First-principles data

Task: estimate the DFT (r2SCAN) result for D022 Al3Nb.
Answer: density of states within about 0.4 eV of the Fermi level 0.154 states/eV per atom

Q: What does hybrid DFT (HSE06) give for the (010) surface of InGaAl3Sb5 (Imm2) (4.4 Å film)?
A: The theoretical band gap is 1.63 eV.

Q: What does PET-OMat-S (machine-learned potential) give for a neutral tantalum antisite on the molybdenum site (Ta_Mo) in MoTaS3Te (Imm2, #44) (24-atom simulation cell, with respect to the elemental phases) (remark: doubtful: it includes the strain energy of another functional's geometry)?
A: The formation energy is -0.72 eV.

Q: What does DFT (PBEsol) give for a (11-20) film of Rb3HCl2 (about 9 Å thick ({110} on the underlying cubic axes), with Tl for the outermost Rb)?
A: The theoretical band gap is 2.72 eV.

Q: What does PET-OMAD-S (machine-learned potential) give for a neutral arsenic antisite on the palladium site (As_Pd) in Pd6Ba2GeAs (R-3m, #166) (30-atom simulation cell, with respect to the elemental phases)?
A: The formation energy is 0.36 eV.

Q: What does PET-OMat-S (machine-learned potential) give for GeC (Cmc2_1, #36)?
A: The volume is 12.2 Å³ per atom.

Q: What does optPBE-vdW give for B substituting for Zn in PbZn3S4 (P-43m) (1 in 12) (remark: doubtful: it includes the strain energy of another functional's geometry)?
A: The substitution energy is 2.87 eV.

Task: estimate the HISS result for CrTeBr (P-1, #2).
Answer: net magnetic moment 1.00 μB per atom

Q: What does MS-B86bl give for WAl5 (P6322)?
A: The density of states within about 0.4 eV of the Fermi level is 0.193 states/eV per atom.

Task: estimate the DFT (r2SCAN) result for palladium on the manganese site (Pd_Mn) in L12 Ni3Mn (1 of 8 replaced) (remark: doubtful).
Answer: substitution energy 1.42 eV

Q: What does MACE-MPA-0 (machine-learned potential) give for FeTi2Ta (Ama2, #40) (remark: doubtful: it relaxed to a cell whose proportions differ from the given one's by over 8%)?
A: The volume is 15.3 Å³ per atom.

Q: What does r2SCAN+SOC give for Ba2CN2I2 (C2/m, #12) (remark: doubtful: it includes the strain energy of another functional's geometry)?
A: The formation energy is -1.52 eV per atom.

Task: estimate the hybrid DFT (HSE06) result for Rb2GeClI2Br (Immm, #71).
Answer: formation energy -1.31 eV per atom

Q: What does DFT (PBEsol) give for Sn2Ta(1 0 0) (Fddd, #70) (t_film = 5.6 Å)?
A: The density of states within about 0.2 eV of the Fermi level is 0.694 states/eV per atom.

Q: What does DFT (r2SCAN) give for Zn3CuSc3Si2 (P-62m, #189)?
A: The volume is 16.2 Å³ per atom.

Q: What does DFT (r2SCAN) give for lanthanum on the barium site (La_Ba) in Ga3Pt4Ba2Sb (C222, #21) (1 of 6 replaced)?
A: The density of states within about 0.4 eV of the Fermi level is 0.383 states/eV per atom.